Task: estimate the r²SCAN+rVV10 with HSE06 band edges result for WTe2(001) (Pmn21)/Bi2Se3(0001) (R-3m) (remark: this method failed a lab check: a barrier's change between two metals on one substrate).
Answer: p-type Schottky barrier height 0.84 eV